YScO3 [Pnma], Re substituting for Sc, 1 in 8; N12; net spin moment of the cell 2 μB; largest spin moment on one atom 1.453 μB
monoclinic AgAuBaS2 [#12], Cd_Au, substitution level 1/6; MS1 (remark: doubtful: it includes the strain energy of another functional's geometry); substitution energy 0.75 eV
trigonal Cd3Mg3S4Te2 [#156], Sb_Te (next to 3 Cd and 1 Mg), substitution level 1/8; r2SCAN+D3(BJ); substitution energy 1.51 eV
tetragonal magnesium sulfate [#141]; HISS; computed smallest direct gap 9.230 eV
orthorhombic Au2Mg3Zr [#26]; HSE; density of states within about 0.4 eV of the Fermi level 0.419 states/eV per atom
monoclinic Au5Ga2Zn2(001) surface [#12], 10.5-Å-thick slab; MACE-MPA-0 (machine-learned potential); surface energy 0.47 J/m²
orthorhombic Au6CuV [#47], Va_Au^0 (site 2 of 4), supercell size: 32 atoms, reference: pure elements; HSE (remark: doubtful: it includes the strain energy of another functional's geometry); formation energy 0.37 eV
rhombohedral Au2CuSn [#160], Zn_Au (11-fold site), with 6.25% zinc; r²SCAN; density of states within about 0.4 eV of the Fermi level 0.314 states/eV per atom
InSb6ScSe8Te4, isolated sheet; r²SCAN; mean distance to the nearest neighbour 2.800 Å; height between the outermost atoms 6.908 Å; lattice constant a 8.178 Å; lattice constant b 14.27 Å; mean distance from Sc to its 6 nearest neighbours 2.774 Å; mean distance from In to its 6 nearest neighbours 2.839 Å
Mo3Al8 [C2/m], (100) surface, 4.5 Å film; HSEsol (remark: doubtful: it includes the strain energy of another functional's geometry); surface energy 2.45 J/m²
monoclinic S4SnTi [#14]; LDA; volume 18.5 Å³ per atom
monoclinic CuO7P2Pd [#5], Va_O^0 (site 4 of 4), 33 atoms/cell; GGA-PBEsol (remark: not the ground state); mean outward shift of the defect site's first shell of neighbours -0.235 Å; largest shift of a host atom 0.713 Å
Rh10GeAs4 [C2/m]; r²SCAN; density of states within about 0.4 eV of the Fermi level 0.419 states/eV per atom
rhombohedral Ag2Al4Ga [#166]; r2SCAN+SOC; density of states within about 0.4 eV of the Fermi level 0.295 states/eV per atom
monoclinic Ag3Al(100) surface [#12], 10.0-Å-thick slab; PBEsol+D3(BJ); density of states within about 0.2 eV of the Fermi level 0.298 states/eV per atom
monoclinic Ge2S3Se [#8]; r²SCAN; computed widest gap near the Fermi level 1.915 eV; computed gap between filled and empty levels 1.915 eV
trigonal S6Sn2Ti [#162], isolated sheet, 2-layer-thick film; HSE06+D3; mean distance to the nearest neighbour 2.457 Å; height between the outermost atoms 8.865 Å; mean spacing of the layers 6.009 Å
tetragonal SnVW(110) surface [#139], 6.7-Å-thick slab; HSE; density of states within about 0.2 eV of the Fermi level 0.437 states/eV per atom; spin polarisation near the Fermi level -18.59 %; largest spin moment on one atom 2.051 μB
tetragonal As4Ga2MgSi(100) surface [#121], 14.4-Å-thick slab; GGA-PBEsol; surface energy 1.16 J/m²
Nb3Al2C [P4132], Zn substituting for Al, 1 in 8; rev-vdW-DF2; substitution energy 0.35 eV
InSb2S4F, Ge substituting for Sb (5-fold site) in a sheet, 1 in 8; r²SCAN (remark: doubtful); electron affinity 5.01 eV
monoclinic BeI3Rb [#12], Se_I (3-fold site), substitution level 1/18; r²SCAN; net spin moment of the cell 1 μB; largest spin moment on one atom 0.414 μB
monoclinic LaNi2O4 [#15], Y_La, substitution level 1/4; N12; computed widest gap near the Fermi level 0.522 eV; computed gap between filled and empty levels 0.000 eV
orthorhombic O4VW(100) surface [#31], 5.6-Å-thick slab; r2SCAN+rVV10; ionization potential 4.45 eV
monoclinic GaKSe2 [#15], As_Se, substitution level 1/16; LDA; net spin moment of the cell 1 μB; largest spin moment on one atom 0.266 μB
Sc2N [P63mc]; PET-OMAD-S (machine-learned potential); volume 15.6 Å³ per atom
magnesium aluminate spinel [#227]; SevenNet-l3i5 (machine-learned potential); formation energy -2.98 eV per atom [lab value: formation enthalpy = -2288 kJ/mol (spinel, 298 K)]
trigonal Cu2IrNi3 [#164]; GGA-PBEsol; lattice constant a 5.036 Å; lattice constant c 6.204 Å; density 12.07 g/cm³; mean distance to the nearest neighbour 2.497 Å; mean distance from Ni to its 12 nearest neighbours 2.520 Å
La2Co2Si [R-3m], neutral La interstitial, 35-atom cell; GGA-PBEsol; density of states within about 0.4 eV of the Fermi level 1.028 states/eV per atom
orthorhombic Na3NbS2Se2 [#42], Sb_Se, substitution level 1/8; GGA-PBEsol; lattice constant a 9.314 Å; lattice constant b 11.00 Å; lattice constant c 7.571 Å; mean distance from the doped site to its nearest neighbour 2.690 Å; change in volume per atom 2.051 %
ZrCu6Ga6 [Immm], Mn substituting for Cu (site 1 of 2), 16.7% Mn; r²SCAN; lattice constant a 5.134 Å; lattice constant b 8.351 Å; lattice constant c 8.600 Å; mean distance from the doped site to its 10 nearest neighbours 2.571 Å; change in volume per atom 2.037 %
Y6BiP2Te3 [P-1]; LDA; density of states within about 0.4 eV of the Fermi level 0.324 states/eV per atom